r2SCAN gives rhodium on the silicon site in CdI2-type SiS2 in P-3m1, trigonal (1 in 9) a computed largest eigenvalue gap in the neighborhood of the Fermi level of 1.789 eV and a computed HOMO-LUMO gap of 0.000 eV.